Simulation summary

compound  space group  functional  remark  energy of mixing from LiTaO3 and KTaO3 in the R3c structure [meV/atom]
KLiTa2O6  R3  GGA-PBEsol  doubtful: the cell and its end members may not have kept one structure  54.39